First-principles data

PBEsol predicts that a nanosheet of ordered ZrS₁.₅Se₀.₅ has an E_vac − E_CBM of 5.35 eV.
PBE gives a nanosheet of hafnium disulfide (uniaxial ε = -1% along the shortest lattice translation) an E_vac − E_CBM of 5.11 eV.
HSE06 predicts that a nanosheet of Bi₂Se₂Te has an E_vac − E_CBM of 4.57 eV.
r²SCAN predicts that a nanosheet of ordered InSe₀.₇₅S₀.₂₅ (in-plane εxx = εyy = +0.8%) (remark: doubtful) has an E_vac − E_CBM of 4.37 eV.
PBEsol predicts that a nanosheet of ZrPtS₂Se₂ (remark: doubtful) has an E_vac − E_CBM of 4.77 eV.
r2SCAN+SOC gives a nanosheet of LaTe₂I₂ an E_vac − E_CBM of 4.56 eV.
PBEsol predicts that a nanosheet of Mn₂AsPS₆ (in-plane εxx = εyy = +3%) (remark: doubtful) has an E_vac − E_CBM of 4.79 eV.
r²SCAN predicts that a nanosheet of GeYSbTe₄ (remark: doubtful) has an E_vac − E_CBM of 5.46 eV.
SCAN predicts that a nanosheet of BiSbSe₃ has an E_vac − E_CBM of 4.95 eV.
PBE predicts that a nanosheet of Sb₂OTe₂ (in-plane εxx = εyy = -0.75%) has an E_vac − E_CBM of 3.74 eV.
optB88-vdW gives a nanosheet of CdBi₂SnS₆ (cadmium bismuth tin sulfide) (remark: doubtful) an E_vac − E_CBM of 5.79 eV.
HSE06@PBE predicts that a nanosheet of SnPtSe₂S₂ (in-plane εxx = εyy = +3%) has an E_vac − E_CBM of 4.53 eV.
PBEsol gives a nanosheet of tin disulfide an E_vac − E_CBM of 5.35 eV.
r²SCAN predicts that a nanosheet of gallium telluride (cell parameters taken from GaSe) has an E_vac − E_CBM of 3.49 eV.
PBEsol predicts that a nanosheet of Al₄TeSe₂S (in-plane uniaxial ε = +4%, ⊥ shortest lattice translation, other dimensions kept constant) (remark: doubtful) has an E_vac − E_CBM of 3.99 eV.
PBEsol gives a sheet of PtSSe (remark: doubtful) an E_vac − E_CBM of 4.83 eV.